{"formula": "a-Ga-Zn-O (cation ratio Ga:Zn = 5:1)", "case": "O atom (neighbours Ga at 1.88 Å (which has 4 O), Ga at 1.98 Å (4 O), Zn at 2.00 Å (4 O)), melt-quench model no. 8, without defects, 1 eV smearing, energy calibration from the experimental ZnO peak position", "xc": "r²SCAN with half a core hole", "remark": "not checked against measurements; a learned potential made the glass", "oxygen K-edge photoabsorption cross section at peak 1 of 3 [Mb]": 1.21, "O K-edge absorption cross section at the 2nd of 3 peaks [Mb]": 0.88, "O K-edge absorption cross section at the 3rd of 3 peaks [Mb]": 0.66}
{"formula": "H_ad on the (100) face of Rh", "case": "least strongly bound atom of the H adlayer (15.5 nm⁻², 9 per cell), lowest-energy site, other adatoms remaining on the surface", "xc": "rev-vdW-DF2", "z(H) − z(top atoms of clean surface) [angstrom]": 1.15, "d_min(H–Rh) [angstrom]": 1.73, "d(H–nearest H) [angstrom]": 2.07, "nearest-neighbor H–H distance between this atom and the rest of the layer [angstrom]": 2.07, "net Bader charge of H [e]": -0.04}
{"formula": "Si(100)-(2×1), with one H on each dimer atom", "case": "band of the symmetric Si-C stretch of CH3 bonded to Si (one mode per cell) at the reacting site after the step Si-H* + SiMe3(NMe2) → Si-SiMe3* + HNMe2, 1.2 nm² cell", "xc": "PBEsol", "remark": "not checked against measurements; the product may have lower forms", "infrared intensity per cell for polarization perpendicular to the surface [km/mol]": 4.5}
{"formula": "wurtzite GaN", "case": "nearest-neighbor Ca_Ga–P_N pair, charge 0, spin 1/2, about C3v symmetry, nucleus: Ga with 3 N at 1.91 to 1.95 Å and 1 P at 2.23 Å, 2.23 Å from the atom with the most spin, mean of 3 alike", "xc": "HSE06", "remark": "the isotropic part lacks core polarization", "Fermi contact term for ⁶⁹Ga [MHz]": -54.4, "⁶⁹Ga anisotropic hyperfine parameter b (A∥ = a + 2b) [MHz]": 1.49}